DFT results

r²SCAN+rVV10 gives ZnIn3AsSe4 (#1) a static permittivity of 11. r²SCAN+rVV10 gives LiCoGa2 (#225) a chroma C* of 9, a lightness L* of 76, a redness a* of -4, a yellowness b* of 8, a least plasma energy over polarisations of 4.95 eV and a ratio of the second-greatest to the greatest of the three principal plasma energies of 1. r2SCAN gives BaS7 (C2) a shear modulus of 6.5 GPa and a Young's modulus of 17 GPa. r²SCAN+rVV10 gives ZnCo2Se4 (#156) a net moment of 0.0 μB per atom. r²SCAN+rVV10 predicts that the (122) face of Ag3CdIn4 (#38) has a surface energy of 0.6 J/m². HSE06 predicts that Ni3GeO8 (#166) has a calculated band gap of 2.7 eV. PBEsol predicts that ScZr2N3 (P-3m1) has a volume of 12 Å³ per atom. r2SCAN gives Cu5HgSn2Te4Se4 (#111) an energy of formation of -0.2 eV per atom. r2SCAN gives AlCl3 (R-3c) (temperature: 300) a lattice thermal conductivity in its best direction at 300 K by the Boltzmann equation in r2SCAN of 6.15 W/(m K), a mean lattice thermal conductivity with one isotope of each element at 300 K by the Boltzmann equation in r2SCAN of 4.65 W/(m K), a share of the heat-carrying phonons' scattering that is by four-phonon collisions at 300 K by the Boltzmann equation in r2SCAN of 4.9 %, a free path beyond which half of the heat is carried at 300 K by the Boltzmann equation in r2SCAN of 16.1 nm, a lattice thermal conductivity along a at 300 K by the Boltzmann equation in r2SCAN of 3.81 W/(m K) and a lattice thermal conductivity along b at 300 K by the Boltzmann equation in r2SCAN of 3.81 W/(m K). Meep, on r²SCAN+rVV10 with the gap of HSE06 gives HgAsO3 (#162) a wire-grid extinction ratio at 193 nm of 14.0 dB and a wire-grid transmittance at 193 nm of 42 %. r²SCAN+rVV10 predicts that Hf2OS3 (#11) has a density of 6.51 g/cm³, an energy above competing phases of 58 meV/atom and a cohesive energy of 6.51 eV/atom. HSE06 gives BaLa4Si3O13 (#174) a calculated band gap of 6.3 eV. r²SCAN+rVV10 predicts that the (100) face of AgMg2InSe4 (#8) (remark: may be polar) has a surface energy of 0.6 J/m². r²SCANh predicts that RbHf6(CN2)2F21 (#12) (remark: without LO-TO splitting) has a top optical phonon of 2245 cm⁻¹. r2SCAN predicts that MoON (#31) has a spin polarisation of the current, negative for the minority spin of 0.00 %, a lowest plasma frequency of any direction of 1.90 eV, a highest plasma frequency of any direction of 4.20 eV, a resistivity times mean free path of 16.9 10⁻¹⁶ Ω m², a resistivity times mean free path, along the best axis of 10.1 10⁻¹⁶ Ω m² and a resistivity times mean free path, along the worst axis of 48.3 10⁻¹⁶ Ω m². ensemble Monte Carlo (on r²SCAN's valleys corrected by HSE06) gives AgHgZnInSeS3 (#1) (bands: hse06, direction: fastest, kelvin: 300, field: 100, length: 50) a maximum drift velocity of electrons of 1.93 10⁷ cm/s, a field at which electrons reach 90% of their maximum velocity of 24 kV/cm, a field at the electrons' peak velocity of 32 kV/cm, a fall of the electrons' velocity between the field of its maximum and twice that field of 30 %, a drift velocity of electrons at 100 kV/cm of 0.99 10⁷ cm/s and a mean energy of electrons at 100 kV/cm of 1.068 eV.